According to HSE06, the C-W pair (C<sub>O</sub>–W<sub>Hf</sub>) in m-HfO<sub>2</sub> (charge -2, spin 1, on the O site with 4 Hf at a mean 2.20 Å, about C1 symmetry, nucleus: Hf with 7 O at 2.03 to 2.27 Å, 3.92 Å from the atom with the most spin) (remark: hardly checked against measurements for such a metal; the isotropic part lacks core polarization) has a smallest-magnitude principal value of the ¹⁷⁷Hf hyperfine tensor of 6.22 MHz, a hafnium-177 hyperfine interaction tensor eigenvalue with the middle absolute value of 6.61 MHz and a largest-magnitude principal value of the ¹⁷⁷Hf hyperfine tensor of 6.95 MHz.